[r2SCAN] AgSO4 in #62: net magnetic moment μ = 0.0 μ_B/atom
[r2SCAN] lanthanum titanium niobium oxide LaTiNbO6 in #19: net magnetic moment μ = 0.0 μ_B/atom
[r2SCAN] tungsten iridium boride W4IrB4 in #12: net magnetic moment μ = 0.0 μ_B/atom
[r2SCAN+rVV10] Sn3Ge19Si4 in #5: net magnetic moment μ = 0.0 μ_B/atom
[r2SCAN] potassium zirconium vanadium oxide KZr2V3O12 in #167: net magnetic moment μ = 0.0 μ_B/atom
[r2SCAN] Ca2HfRh4Al in I4/mmm: net magnetic moment μ = 0.0 μ_B/atom
[r2SCAN] LiRh4In3Ga2 intermetallic in #65: net magnetic moment μ = 0.0 μ_B/atom
[r2SCAN] Li3AlO2 in P-3m1: net magnetic moment μ = 0.0 μ_B/atom
[r2SCANh] lead lanthanum tantalum oxide PbLa8Ta3O21 in #12: net magnetic moment μ = 0.0 μ_B/atom
[r2SCAN+U] La4Ti4O12NF in #216: net magnetic moment μ = 0.0 μ_B/atom
[r2SCAN] ordered RuGa0.5Al0.5 in #225: net magnetic moment μ = 0.0 μ_B/atom
[HSE06] Hg2GeSiP4 in #82: net magnetic moment μ = 0.0 μ_B/atom
[r2SCAN] Li3Nb2V5Pd4 intermetallic in #51 (remark: the magnetic order is undecided): net magnetic moment μ = 0.0 μ_B/atom
[r2SCAN+rVV10] NiCoCrNbO6 in #146: net magnetic moment μ = 0.4 μ_B/atom
[vdW-DF3-opt2] Al2Zr2Ti2Se4S7 in #164: net magnetic moment μ = 0.0 μ_B/atom
[r2SCANh] lead germanide PbGe51 in #146: net magnetic moment μ = 0.0 μ_B/atom
[r2SCAN] Ir2In3 intermetallic in #139: net magnetic moment μ = 0.0 μ_B/atom
[r2SCANh] strontium bismuth oxide Sr8Bi12O25 in #25: net magnetic moment μ = 0.0 μ_B/atom
[r2SCAN] hafnium zirconium tin nitride Hf4Zr2Sn3N4 in #25: net magnetic moment μ = 0.0 μ_B/atom
[r2SCAN] calcium germanide CaGe in #62: net magnetic moment μ = 0.0 μ_B/atom
[r2SCAN] Nb8Si11As5 in #99: net magnetic moment μ = 0.0 μ_B/atom
[r2SCAN] Ba2CaZrH2O4 in #123: net magnetic moment μ = 0.0 μ_B/atom
[r2SCANh] GdCuHg7Zn7Se8S8 in #8: net magnetic moment μ = 0.2 μ_B/atom
[r2SCAN+rVV10] TaSbO4F2 in #62: net magnetic moment μ = 0.0 μ_B/atom
[r2SCAN] scandium tantalum aluminum carbide Sc2TaAlC2 in #194: net magnetic moment μ = 0.0 μ_B/atom
[r2SCANh] chromium ruthenium gallium germanide CrRu15GaGe15 in #146: net magnetic moment μ = 0.0 μ_B/atom
[r2SCAN] Si2C in #122: net magnetic moment μ = 0.0 μ_B/atom
[r2SCAN] actinium palladium hydride AcPdH3 in #221: net magnetic moment μ = 0.0 μ_B/atom
[r2SCAN] Th2S3F2 in #230: net magnetic moment μ = 0.0 μ_B/atom
[r2SCAN] cobalt molybdenum nitride CoMoN2 in #194 (remark: the magnetic order is undecided): net magnetic moment μ = 0.0 μ_B/atom
[r2SCAN] lanthanum palladium germanide LaPdGe in #109: net magnetic moment μ = 0.0 μ_B/atom
[r2SCAN+rVV10] thallium tungsten oxide Tl2WO4 in #5: net magnetic moment μ = 0.0 μ_B/atom